DFT results

Ce2NiZn3 (space group Pmm2) was studied in PBEsol, where its density equals 8.016 g cm⁻³, its average nearest-neighbor distance equals 2.679 Å, its unit cell dimension a equals 3.238 Å, its unit cell dimension b equals 4.448 Å, its cell length c equals 7.696 Å and its average distance between Ce and its 14 nearest neighbours equals 3.066 Å.
Within SevenNet-l3i5 (machine-learned potential), NaLiTi2S4 (space group P2/m) (1 + 1 superlattice) is found to have a formation energy per atom of -1.39 eV per atom.
Hf3Zr3FeSe2 (space group P-62m) (1 + 1 superlattice) was studied in r2SCAN, where its formation energy per atom equals -0.68 eV per atom.
Within r2SCAN, SiTiZr (space group Pma2) ((2,2) superlattice) is found to have a cell volume per atom of 17.8 Å³/atom.
IrSeSn (space group P21/c) was studied in AM05, where its directionally averaged hole effective mass (harmonic mean) equals 0.324 mₑ.
Within PBEsol, C2CrMo2N2Ti (space group P-3m1) ((2,2) superlattice) is found to have a cell volume per atom of 9.5 Å³/atom.
Within r2SCAN, Fe2PtNi3 (space group P4/mmm) is found to have a calculated E_gap of 0.00 eV.
Within PBEsol, AuLiPd (space group P-4m2) ((2,2) superlattice) is found to have a density of states N(E) averaged over approximately E_F ± 0.4 eV of 0.413 states/eV per atom.
Ca2LaGeN (space group P4/mmm) was studied in r2SCAN, where its density of states N(E) averaged over approximately E_F ± 0.4 eV equals 0.059 states/eV per atom.
Within PET-MAD-S 1.6 (machine-learned potential), GaTiZn (space group P63/mmc) is found to have an incompressibility of 101 GPa.
Within HSE06, CsKCAs2 (space group C2/m) (4 + 4 superlattice) is found to have a cell volume per atom of 37.3 Å³/atom.
AlLaTe2 (space group Pm) was studied in LDA, where its calculated E_gap equals 0.31 eV.